DFT results

| formula | space group | theory | remark | energy relative to the fcc structure [meV/atom] |
|---|---|---|---|---|
| Kr | P63/mmc | LDA (VWN) | doubtful: it includes the strain energy of another functional's geometry | 3.29 |